First-principles data

## gas-phase dissociative electron attachment e⁻ + MeCH=NH → CH3CNH⁻ + H, parent molecule: ethanimine
B2GP-PLYP-D3(BJ)//ωB97X-D3(BJ) results
remark: not checked against measurements
thermodynamic threshold energy at 0 K: 3.58 eV

## the gas-phase ion-pair formation e⁻ + WO2(OEt)2 → WO2(OEt)⁻ + OEt⁺ (rearranged) + e⁻
ωB97M-V//ωB97X-D3(BJ) results
remark: not checked against measurements
thermodynamic threshold energy at 0 K: 8.71 eV

## RhCl2⁻ + NH2⁺ ion-pair channel of gas-phase RhCl2(NH2) under electron impact
PBE0-D3(BJ)//ωB97X-D3(BJ) results
remark: not checked against measurements; a ground state's spin is unsure
thermodynamic threshold energy at 0 K: 10.00 eV

## reaction ReO2H(g) + e⁻ → ReO2⁺(g) + H⁻(g) + e⁻
B2GP-PLYP-D3(BJ)//ωB97X-D3(BJ) results
remark: not checked against measurements; a ground state's spin is unsure
thermodynamic threshold energy at 0 K: 11.71 eV

## gas-phase ion-pair formation e⁻ + ZnEt(NHtBu) → Zn(NHtBu)⁻ + C2H5⁺ + e⁻
r2SCAN-D4//ωB97X-D3(BJ) results
remark: not checked against measurements
thermodynamic threshold energy at 0 K: 9.81 eV

## the gas-phase dissociative electron attachment e⁻ + CF3CHFCF3 → CF3CHCF3⁻ + F, parent molecule: 1,1,1,2,3,3,3-heptafluoropropane
r2SCAN-D4//ωB97X-D3(BJ) results
remark: not checked against measurements
thermodynamic threshold energy at 0 K: 2.02 eV

## gas-phase dissociative electron attachment e⁻ + Ge(OH)(OiPr) → Ge(OH) + OiPr⁻
B2GP-PLYP-D3(BJ)//ωB97X-D3(BJ) results
remark: not checked against measurements
thermodynamic threshold energy at 0 K: 2.36 eV

## the gas-phase ion-pair formation e⁻ + iPr-amd → CH3CNCH(CH3)2⁺ + NiPr⁻ + e⁻, parent molecule: the neutral radical of the N,N'-diisopropylacetamidinato ligand
PBE0-D3(BJ)//ωB97X-D3(BJ) results
remark: not checked against measurements
thermodynamic threshold energy at 0 K: 8.71 eV